Calculated properties

- SrCa$_3$Cu (P2$_1$/m): r2SCAN meta-GGA incompressibility 16 GPa
- MoFeBa3O7 (I4mm): r2SCAN+U incompressibility 105 GPa
- Fe$_2$V$_4$O$_{13}$ (P2$_1$/c): r2SCAN+U incompressibility 43 GPa
- PbO$_2$ (Pnma): r2SCAN meta-GGA incompressibility 111 GPa [lab value: bulk modulus = 225 GPa (PbCl2 type)]
- W$_6$Fe$_7$ (R$\bar{3}$m): r2SCAN meta-GGA incompressibility 218 GPa
- RbTl2Sn2 (I4/mmm): r2SCAN+rVV10 incompressibility 32 GPa
- Zr2Pd3P3 (Pnma): r2SCAN meta-GGA incompressibility 154 GPa
- WMo$_2$MnB$_4$ (Amm2): r2SCAN meta-GGA incompressibility 292 GPa
- BaTi$_4$O$_9$ (Pmmn): r2SCAN meta-GGA incompressibility 154 GPa
- GeSi$_2$O$_6$ (C2): r2SCAN meta-GGA incompressibility 42 GPa
- Zr$_3$TcPd$_2$ (P4/mmm): r2SCAN meta-GGA incompressibility 155 GPa
- Ca11Fe2N10 (Cm): r2SCAN meta-GGA incompressibility 59 GPa